Calculated properties

formula; symmetry; case; theory; result
layered LiMoO2; R-3m, No. 166; -; LDA; wavenumber of the lowest-lying optical phonon at the Brillouin zone centre (negative if imaginary) 287.2 cm-1
BaPb4SrTe6; C2/m, No. 12; -3.6% uniaxial strain along [010]; r²SCAN; "strain energy 6.412 meV atom⁻¹; uniaxial stress (tension positive) -1.519 GPa"